formula, space group, system, functional, remark, result
Zr₃Hf₄C₇, R-3m, "neutral Zr vacancy (V_Zr) (site 1 of 2), 42-atom cell, from the pure elements", PBEsol, -, formation energy 9.72 eV
Sc₆P₂Te₃S, P-1, "As substitutional on P (As_P), 1 in 6", SG4, -, substitution energy 0.41 eV
ZnCaBaP₂, Cmc2₁, "(100) face, 4.2 Å film", HSE12s+SOC, -, ionization potential 2.87 eV
Ti₂CaO₄, Cmcm, -, r²SCAN, -, density of states within about 0.4 eV of the Fermi level 0.404 states/eV per atom
ZnBi2F8, C2/m, "(010) surface, 11.0 Å film", WC, doubtful: it includes the strain energy of another functional's geometry, surface energy 0.45 J/m²
Al₆C₃N₂, R-3m, "W substitutional on Al (W_Al) (next to 1 N), 1 in 24", HSE06, "doubtful: the k-mesh, or the interpolation on it, may be too coarse", net spin moment of the cell 0.002 μB; largest spin moment on one atom 0.003 μB
Cu₂Co, P-6m2, -, PBEsol, without LO-TO splitting, highest zone-center phonon frequency 277 cm⁻¹
Mo₂W₃Nb₂, R-3m, "neutral W vacancy (V_W) (next to 6 Mo and 2 W), 28-atom cell, from the pure elements", SCAN+rVV10, doubtful: it includes the strain energy of another functional's geometry, formation energy 5.06 eV
PtAu2Sn3, R-3c, "Ga substituting for Sn, 1 in 12", SOGGA, doubtful: it includes the strain energy of another functional's geometry, substitution energy 0.16 eV
NiPt₅GeSi₂, Amm2, "(010) face, 5.8 Å film", BEEF-vdW, -, work function 5.36 eV
Lu4Rh7Ge6, Im-3m, "neutral Rh vacancy (6-fold site), 34-atom cell, from the pure elements", PET-MAD-S 1.6 (machine-learned potential), -, formation energy 2.64 eV
ZnSiO₃, Pnc2, "(010) face, 3.6 Å film", HSE06, -, mean distance to the nearest neighbour 1.752 Å; distance between the film's outermost nuclei 2.342 Å; shortest distance between two atoms 1.624 Å
Ga5AlN6, C222, "neutral F interstitial, 24-atom cell, from the pure elements", SevenNet-0 (machine-learned potential), -, formation energy 0.62 eV
Au₂IrMg₃, P4/mmm, "(101) face, 15.0 Å film", r²SCAN, -, work function 4.02 eV
Zn₃BeS₄, I-42m, "(100) face, 7.8 Å film", vdW-DF2, -, electron affinity 5.68 eV
Ti8Nb, I4/mmm, "(001) surface, 4.0 Å film", HSE06, -, calculated band gap 0.00 eV
Ag₅NaAs₂S₈, Pm, -, PET-OMAD-S (machine-learned potential), -, volume 22.4 Å³ per atom
Au2In6Sn, P-3m1, "neutral Sn vacancy, 36-atom cell, from the pure elements", HSE06, doubtful: it includes the strain energy of another functional's geometry, formation energy 0.52 eV
Ga₄InSb₅, Imm2, "(010) face, 10.9 Å film", BEEF-vdW, -, ionization potential 4.63 eV
CaSrBa₂Te₄, P2/m, -, r²SCAN, -, elastic Debye temperature 199.7 K
Sn₂GeSi₉, P3m1, "Ga substitutional on Ge (Ga_Ge), 1 in 4", r²SCAN, -, density of states within about 0.4 eV of the Fermi level 0.084 states/eV per atom
Al₂Hf₆N, Fm-3m, "(111) face, 10.0 Å film", r2SCAN+SOC, doubtful: it includes the strain energy of another functional's geometry, surface energy 2.00 J/m²
Ni₂CoTi₃, Immm, -, PBEsol, -, density of states within about 0.4 eV of the Fermi level 0.944 states/eV per atom; energy of mixing from TiCo and TiNi in the Immm structure 8.598 meV/atom
Rh₂TaHf₃, P4/mmm, "(110) face, 6.9 Å film", PET-MAD-S 1.6 (machine-learned potential), -, surface energy 2.07 J/m²
In₈As₃Sb₅, P-1, "Te substitutional on Sb (Te_Sb) (site 3 of 3), 20% Te", LDA, -, density of states within about 0.4 eV of the Fermi level 0.502 states/eV per atom
Zr₇HfN₈, C2/m, "Se substitutional on N (Se_N) (site 4 of 4), 1 in 24", optB88-vdW, -, density of states within about 0.4 eV of the Fermi level 0.339 states/eV per atom
KGeVCl₆, P312, "neutral K interstitial (Kᵢ), 27-atom cell", r²SCAN, -, net spin moment of the cell 7 μB; largest spin moment on one atom 2.141 μB
VCsSSe₂, P-1, "(010) face, 6.6 Å film", LDA, -, net magnetic moment 0.00 μB per atom
PtCoZr₄, P4/mcc, "(110) face, 9.1 Å film", HSE06, doubtful: it includes the strain energy of another functional's geometry, surface energy 1.65 J/m²
Ga₃InP₃Sb, P3m1, "(11-20) face, 10.1 Å film", HSE06, -, calculated band gap 1.54 eV
NiWP, P31m, "S substitutional on P (S_P) (3-fold site), 1 in 9", r²SCAN, -, lattice constant a 5.804 Å; lattice constant c 3.757 Å; mean distance from the doped site to its 3 nearest neighbours 2.234 Å; change in volume per atom 0.036 %
V₂Ta₃CN₄, P-6m2, -, r²SCAN, -, lattice constant a 2.892 Å; lattice constant c 13.91 Å